Computed values

Compound  Symmetry  Case  Theory  Defect formation enthalpy ΔH$_f$ [eV]
Mg4PtCu  I422  neutral Pt-on-Cu antisite, 48-atom cell, from the pure elements  PBEsol  -1.59